compound	system	theory	remark	nuclear quadrupole coupling constant (NQCC) of gallium-69 [MHz]	spin density integrated over the atom's Voronoi cell [electrons]
GaN	Pt atom occupying a Ga lattice site (PtGa), charge +1, spin 1, about Cs symmetry, nucleus: Ga with 4 N at 1.93 to 1.96 Å, 3.22 Å from the atom with the most spin	r2SCAN on HSE06 geometries	the ground state is unsure	9.42	0.001